Computed values

[r²SCAN] La₂CeIr₉ (R3m) (remark: doubtful: the average over energy may be far from the value at the Fermi level itself, and can even change the other way): density of states within about 0.4 eV of the Fermi energy = 1.078 states/eV per atom
[LDA] ZnSiPAs (R3m): density of states within about 0.4 eV of the Fermi energy = 0.262 states/eV per atom
[GGA-PBEsol] Ta2NbC2Si (I4mm), Hf substituting for Nb, 1 in 5: density of states within about 0.4 eV of the Fermi energy = 0.340 states/eV per atom
[GGA-PBE] In₅GaN₃As₃ (P31m), point defect Sb_As (next to 1 Ga and 3 In), on 1 of 9 sublattice sites: density of states within about 0.4 eV of the Fermi energy = 0.238 states/eV per atom
[PW91] Ti3C2Ge (P63/mmc), Zr substituting for Ti (3-fold site), 16.7% Zr: density of states within about 0.4 eV of the Fermi energy = 0.313 states/eV per atom
[r²SCAN] Ta₂W₄CN₅ (Cm): density of states within about 0.4 eV of the Fermi energy = 0.391 states/eV per atom
[LDA] Ti₈Si₇Ge (P2/m), neutral point defect V_Si (site 2 of 5), supercell size: 32 atoms: density of states within about 0.4 eV of the Fermi energy = 0.682 states/eV per atom
[GGA-PBEsol] hexagonal ReB₂, point defect W_Re, on 1 of 8 sublattice sites: density of states within about 0.4 eV of the Fermi energy = 0.238 states/eV per atom
[GGA-PBEsol] Zn₃Ti₂Ge₃ (C2/m), point defect Ga_Zn (next to 2 Ge, 4 Ti and 6 Zn), Ga doping level: 16.7%: density of states within about 0.4 eV of the Fermi energy = 0.375 states/eV per atom
[r²SCAN] NbWC₂ (P6̄m2): density of states within about 0.4 eV of the Fermi energy = 0.328 states/eV per atom
[GGA-PBE] α-ZrSi (Pnma), under -0.75% of biaxial strain in the (010) plane: density of states within about 0.4 eV of the Fermi energy = 0.318 states/eV per atom
[LDA] ZrTiS₂Se₂ (P3̄m1), neutral point defect V_Se, supercell size: 24 atoms (remark: doubtful): density of states within about 0.4 eV of the Fermi energy = 0.391 states/eV per atom
[GGA-PBEsol] Li2ScAg2 (C2/m), neutral Li-on-Ag antisite, 30-atom cell: density of states within about 0.4 eV of the Fermi energy = 0.473 states/eV per atom
[GGA-PBEsol] face-centered cubic Au, neutral point defect V_Au, supercell size: 27 atoms: density of states within about 0.4 eV of the Fermi energy = 0.245 states/eV per atom
[SCAN] Ta₆C₂N (P312), neutral point defect V_C (site 1 of 2), supercell size: 27 atoms: density of states within about 0.4 eV of the Fermi energy = 0.411 states/eV per atom
[vdW-DF-cx] CoNi₃H₄ (Pm3̄m): density of states within about 0.4 eV of the Fermi energy = 0.844 states/eV per atom, spin polarization P close to the Fermi level = -22.35 %, maximum site-projected spin moment = 0.485 μB